Calculated properties

[DFT (r2SCAN)] AgCuGa2O4 (space group P-6m2), at 600 kelvin: phonon frequency below which 50% of the heat is carried for a grain size of 100 nm = 116 cm^-1, phonon frequency below which 90% of the heat is carried for a grain size of 100 nm = 292 cm^-1
[DFT (r2SCAN)] Ba2Sn (space group Pnma), at 300 K: phonon frequency below which 50% of the heat is carried for a grain size of 100 nm = 31 cm^-1, phonon frequency below which 90% of the heat is carried for a grain size of 100 nm = 81 cm^-1